According to DFT (r2SCAN), GaTaO4 (I41/amd) has a lowest optical phonon at the zone centre (negative if imaginary) of 117.9 cm⁻¹.

At the DFT (r2SCAN) level, Sr6CN2S (P4/mmm) shows a lowest optical phonon at the zone centre (negative if imaginary) of -160.9 cm⁻¹.